Calculated properties

With HSE06-D3(BJ)//r2SCAN+rVV10, we obtain for the etch step O3(g) → O (on 1 S) + O2 (near the surface, with no covalent bond to it) (O3 breaking its O-O bond) on WS2 monolayer (surface unit cell of 1.39 nm²) (remark: not checked against measurements; its electronic state is in doubt) an adsorption energy before reaction (negative if bound) of -0.18 eV and a reaction energy (from the separated reactants to the product) of -2.36 eV.

Calculations on Zn at the Σ9 (114)[1-10] symmetric tilt grain boundary in fcc Rh (substituting for Rh 0.7 Å from the boundary plane, one solute atom per 1.23 nm²) with r2SCAN meta-GGA (remark: this method missed its lab check) yield a segregation energy from a substitutional site in bulk Rh (negative if bound) of -0.17 eV.

With r2SCAN meta-GGA, we obtain for 4H-SiC (P63mc) with Mn on 6.25% of the C sites (3.0×10²¹ cm⁻³) (periodic array of neutral dopants, site beside 4 Si (hexagonal), at the undoped r2SCAN lattice, site symmetry m) (remark: not checked against measurements; another form is close in energy, and other methods may prefer it) a mean linear lattice strain if the cell were freed of 0.757 %, a lattice strain along c if the cell were freed of 1.326 %, a lattice strain perpendicular to c if the cell were freed of 0.472 %, a linear lattice strain per dopant density of 2.50 Å³ and a calculated change in the band gap from the dopants' lattice strain alone of -0.042 eV.

Calculations on Sc(N(CH3)2)3 adsorbed on Al/Sc-terminated Al3Sc(111) precovered with 3.4 CH3CH(CH2)CH3 per nm² (2.03 nm² cell) with rev-vdW-DF2 (remark: this method missed its lab check on clean surfaces) yield an adsorption energy (negative if bound) of -0.81 eV.

Calculations on Ge substituting for Al in cubic ordered Ga0.75Al0.25P [P-43m] (ordered alloy) with HSE06 hybrid DFT (remark: this method missed its lab check) yield a highest stable charge of 1 e and a lowest stable charge of 0.00 e.

Calculations on W substituting for Ga in GaN (charge +2, spin 1/2, about Cs symmetry, nucleus: Ga with 4 N at 1.92 to 2.01 Å, 3.23 Å from the atom with the most spin) with r2SCAN on HSE06 geometries (remark: the isotropic part lacks core polarization; in a test radical the isotropic part was over 25% off the all-electron value) yield an isotropic ⁶⁹Ga hyperfine coupling a of 158 MHz and an axial ⁶⁹Ga hyperfine coupling b (A∥ = a + 2b) of 7.25 MHz.

With LC-ωPBE-D3(BJ)/SMD//B3LYP-D4, we obtain for the oxidation of the Si–Si bond in the silicon cluster model SiF3–SiH(SiH3)2 by aqueous peracetic acid (3 additional explicit water molecules, 1 M etchant, stepwise oxidation) (remark: this method missed its lab check) a Gibbs energy barrier at 25 °C (largest rise from the reactants or any minimum reached first) of 65.3 kJ/mol and a log10 of the Eyring rate per bond in s⁻¹ (25 °C, 1 mol/L of etchant) of 1.4.

With rev-vdW-DF2, we obtain for the reaction MoH2(EtCp)2* + O* → MoH2(cyclo[C(CH2CH2)CHCHCHCH])(EtCp)* + OH* on Mo(110) precovered with 9.1 O per nm² (1.75 nm² cell) a C-H distance in the transition state (breaking bond) of 1.48 Å, a H-O distance in the transition state (forming bond) of 1.20 Å, a magnitude of the transition state's imaginary frequency (rigid slab) of 1365 cm-1, a net Bader charge on the adsorbate in the transition state of -1.63 e and a zero-point correction to the forward barrier of -0.13 eV.

With r2SCAN+rVV10 on r2SCAN geometries, we obtain for the recoil ejection of Br from the surface of initially bare amorphous HfO2, then modified (added HBr: 0.8 per nm²) (kick along the outward normal to the Br atom, which has 1 Br-Hf bond to the surface and is outermost, 1.19 nm² cell at 0 K) (remark: not checked against measurements; a learned potential made the glass) a frozen-atom removal energy (to take neutral Br far away with every atom frozen) of 5.11 eV.

Calculations on a defect pair of La substituting for Zr and an O vacancy defect in tetragonal ZrSiO4 [I41/amd] (charge +1, atom: Zr with 7 O at 2.05 to 2.41 Å, 2.5 Å from the defect) with r2SCAN meta-GGA yield a Bader charge of Zr (ground state) of 2.73 e and a change in the Bader charge of Zr (from the perfect crystal) of -0.02 e.

With RPBE on rescaled r2SCAN geometries, we obtain for (110) cleavage with Al replacing Ni atoms at the fracture plane in cubic NiAl [Pm-3m] (areal density 2.16 Al nm⁻² (1 in every 4 primitive cells of the plane), uncharged cell, interlayer spacing at the cut 2.02 Å, Ni and Al exposed on both surfaces) (remark: not checked against measurements) a change in the rigid work of separation per Al atom (from the pure crystal's) of -0.77 eV, a peak traction (in rigid separation, estimated at r2SCAN's peak opening) of 21.5 GPa and a relative change in the peak traction (from the pure crystal's, estimated at r2SCAN's peak opening) of -5.8 %.

Calculations on the gas-phase addition Mo((CH3)3CN)2Cl2 + HCl → Mo((CH3)3CNH)((CH3)3CN)Cl3 with transition-state theory with Eckart tunneling on PBE0-D3(BJ)//ωB97X-D3(BJ) (remark: not checked against measurements; may be far slower at low pressure) yield a log10 of the rate constant in cm³ molecule⁻¹ s⁻¹ (100 °C, high-pressure limit) of -14.1, a log10 of the rate constant in cm³ molecule⁻¹ s⁻¹ (200 °C, high-pressure limit) of -14.0, a log10 of the rate constant in cm³ molecule⁻¹ s⁻¹ (300 °C, high-pressure limit) of -13.9 and a log10 of the rate constant in cm³ molecule⁻¹ s⁻¹ (400 °C, high-pressure limit) of -13.8.